BaPt3Cu2 (P6/mmm) by HSEsol → N(E) within ~0.2 eV of EF 0.212 states/eV per atom, Hill-averaged shear modulus GH 68.15 GPa, modulus of elasticity (Hill average) 176.8 GPa, C11 241.3 GPa, C12 102.5 GPa, C13 90.52 GPa
cubic RuPd3 (Pm-3m, No. 221) by TM → N(E) within ~0.2 eV of EF 1.519 states/eV per atom
monoclinic Sc2YAlN4 (Cm, No. 8) by r2SCAN+rVV10 → calculated band gap Eg 0.73 eV
KGa6 (Pm-3m) by PBEsol → volume 30.6 Å^3/atom